trigonal Mo7RuN8 (#156), neutral Mo vacancy (site 1 of 3), 32-atom cell, chemical potentials of the pure elements by DFT (r2SCAN) → formation enthalpy 0.95 eV
monoclinic In3Ga3N4As2 (#8), neutral In vacancy (next to 1 As and 3 N), 36-atom cell, chemical potentials of the pure elements by r2SCAN+D4 → formation enthalpy 0.27 eV
trigonal ordered Sn0.0625Si0.4375Ge0.5 (#156), neutral O in an interstitial position, 32-atom cell, chemical potentials of the pure elements by rev-vdW-DF2 (remark: doubtful: it includes the strain energy of another functional's geometry) → formation enthalpy -2.24 eV
tetragonal CaRh2Ge2 (#139), neutral Ge self-interstitial, 25-atom cell, chemical potentials of the pure elements by hybrid DFT (HSE06) (remark: doubtful: it includes the strain energy of another functional's geometry) → formation enthalpy 3.89 eV